Formula & Symmetry & Case & Theory & Remark & Result \\
\hline
Pt3NiGe2Si2 & Pm & +0.8% biaxial strain in the (010) plane & vdW-DF-cx & - & density of states within about 0.2 eV of the Fermi level 0.293 states/eV per atom; energy relative to the unstrained cell 0.884 meV/atom; mean in-plane stress, positive in tension 1.131 GPa \\
Cu2Cr2PAs & P4mm & +1.8% shear strain between [110] and [001] & PBEsol & - & density of states within about 0.2 eV of the Fermi level 0.485 states/eV per atom; spin polarisation near the Fermi level -0.86 %; largest spin moment on one atom 2.354 μB; energy relative to the unstrained cell 0.685 meV/atom; shear stress 0.941 GPa \\
CuSn2CdO4 & P4mm & at 3 GPa & r2SCAN & doubtful & density of states within about 0.2 eV of the Fermi level 0.118 states/eV per atom \\
tantalum monophosphide & P-6m2 & - & BLYP & - & density of states within about 0.2 eV of the Fermi level 0.173 states/eV per atom; mean Fermi velocity 3.727 10⁵ m/s \\